First-principles data

Task: estimate the LDA on r2SCAN+rVV10 geometries result for a T-phase (P42/nmc) HfO₂ (101) film with 6 layers of metal ions and vacuum on both sides (indexed with a = 3.6 Å, b = 3.6 Å, c = 5.2 Å, coverage of 2 H₂O per 45 Å² on each surface) (remark: not checked against measurements; sensitive to the arrangement of H).
Answer: magnitude of the vacuum potential step across the slab 0.07 eV